Computed values

| Compound | Symmetry | Method | Result |
|---|---|---|---|
| monoclinic N6 Y1 Zr5 | C2/m, no. 12 | r2SCAN | main component V$_{zz}$ of the EFG tensor at Y -0.69 ×10²¹ V/m²; electric field gradient asymmetry η at the yttrium nucleus 0.36 |
| hexagonal Ba1 Fe2 H6 | P6/mmm, no. 191 | r2SCAN | CIELAB lightness L* 56; CIE a* -2; b* 4; C* 5 |